| Formula | Space group | Case | Theory | Remark | Result | expt. |
|---|---|---|---|---|---|---|
| Cs2TaOCl5 | #107 | - | DFT-LDA | - | orientationally averaged electronic relative permittivity ε_r,∞ 2.935; directionally averaged long-wavelength refractive index 1.713; n_e − n_o -0.058 | - |
| ThTl2F6 | #189 | - | DFT (PBEsol) | - | orientationally averaged electronic relative permittivity ε_r,∞ 3.295; directionally averaged long-wavelength refractive index 1.815; n_e − n_o 0.026 | - |
| AuSiAs | #160 | -1.5% [11-20] uniaxial strain | DFT (PBEsol) | doubtful | orientationally averaged electronic relative permittivity ε_r,∞ 13.99; directionally averaged long-wavelength refractive index 3.741 | - |
| CaIn2S4 | #227 | - | DFT (PBEsol) | - | orientationally averaged electronic relative permittivity ε_r,∞ 6.111; directionally averaged long-wavelength refractive index 2.472; n_e − n_o 0.000 | - |
| RbLiSnCl6 | #149 | pressurized to 1 GPa | BLYP | - | orientationally averaged electronic relative permittivity ε_r,∞ 2.740; directionally averaged long-wavelength refractive index 1.655; n_e − n_o -0.077 | - |
| CsSrInI6 | #149 | - | r2SCAN meta-GGA | - | orientationally averaged electronic relative permittivity ε_r,∞ 3.142; directionally averaged long-wavelength refractive index 1.773 | - |
| CuGaSe2 | #121 | - | r2SCAN meta-GGA | - | orientationally averaged electronic relative permittivity ε_r,∞ 6.986; directionally averaged long-wavelength refractive index 2.643 | CuGaSe2 (I-42d): refractive index = 2.97 (single crystal, at 810 nm, at 1.53 eV); CuGaSe2 (chalcopyrite, I-42d): electronic permittivity = 7.3 (from refractive index squared) |
| LaMoN3 | Pmc21 | - | DFT (PBEsol) | doubtful: it relaxed to a cell whose proportions differ from the given one's by over 8% | orientationally averaged electronic relative permittivity ε_r,∞ 14.95; directionally averaged long-wavelength refractive index 3.866 | - |